- Ti<sub>2</sub>SiC MAX phase, non-spin-polarized: DFT-r2SCAN theoretical E<sub>gap</sub> 0.0 eV
- Ca1 Li2 O2 (P-3m1, #164): DFT-HSE06 theoretical E<sub>gap</sub> 6.4 eV